Calculated properties

## TaBa₃N₃Cl₂ [P6₃cm, #185]
r2SCAN+SOC results
valence spin splitting: 0.00 meV
valence spin splitting coefficient α: 0.07 eV Å
conduction spin splitting: 0.00 meV

## C₁₂H₈N₂O₇S [Cc, #9]
r2SCAN+rVV10 results
formation energy: -0.20 eV per atom

## calcium pyrotantalate [Cmc2₁, #36]
r2SCAN+SOC results
valence spin splitting: 1 meV
conduction spin splitting: 0.00 meV
conduction spin splitting coefficient α: 0.05 eV Å

## LiB₂AsO₆ [R3̄, #148]
HSE06 results
computed least direct gap: 5.94 eV
computed band gap with spin-orbit coupling: 5.71 eV

## Ru₅Sc₂B₂As [P4/mbm, #127]
r2SCAN results
interband ε2 (3 eV): 19
interband ε2 (5 eV): 14

## PdMnCs₂Br₆ [Fm3̄m, #225]
r2SCAN+U+rVV10 results
electron density of states mass: 0.54 m_e
effective density of conduction states at 300 K: 9.8e+18 per cm³
distance to the next conduction band of its spin: 1.59 eV
distance to the conduction bottom of the other spin: 3.23 eV
hole mass: 1.4 m_e
hole density of states mass: 5.2 m_e

## SrFeTi(PO4)3 [R3c]
r2SCAN+U results
shear modulus: 50.7 GPa
Young's modulus: 134 GPa
Poisson ratio: 0.32
density: 3.34 g/cm³
hydrostatic bulk modulus: 122 GPa
universal anisotropy index: 0.34

## Y₄Se₃S₂ [C2/m, #12]
r2SCAN+rVV10 results
mean Bader charge (Y): 1.84 e
mean Bader charge (Se): -1.51 e
mean Bader charge (S): -1.42 e

## Ni₄Mn [Immm, #71]
r2SCAN results
log moment slope with log volume: 0.55
hydrostatic bulk modulus: 187 GPa

## GaCo₅La₅ [Cmcm, #63]
r2SCAN results
magnetic moment: 0.00 μB per atom

## Rb2NaVS4 [Fddd]
r2SCAN+rVV10 results
electron mass (along a): 1.4 m_e
electron mass (along c): 3.0 m_e
electron mass (along b): 6.9 m_e

## Sr6Co3ScO12 [P1]
r2SCAN+U results
gap slope with pressure: -2.9 meV/GPa
computed gap slope with log volume: 0.38 eV
computed least direct gap slope with log volume: 0.43 eV
log moment slope with log volume: 0.44
hydrostatic bulk modulus: 131 GPa

## SrLaMnNbO6 [Pc]
r2SCAN+U results
mean Bader basin volume (Sr): 16.0 Å³
mean Bader basin volume (La): 18.1 Å³
mean Bader basin volume (Mn): 9.6 Å³
mean Bader basin volume (Nb): 8.8 Å³
mean Bader basin volume (O): 13.4 Å³

## TiLiNa₂Cl₆ [P1, #1]
HSE06 results
sizes of the largest moments within atomic spheres (Ti): 0.83 μB

## Cu2PuBr6 [P21/c]
r2SCAN+U+rVV10 results
sizes of spin moments (with spin-orbit coupling, Pu): 3.91 μB
net spin moment (with spin-orbit coupling): 3.87 μB per formula unit

## Ir₄Hf₃Sc [Pmmm, #47]
r2SCAN results
formation energy: -1.00 eV per atom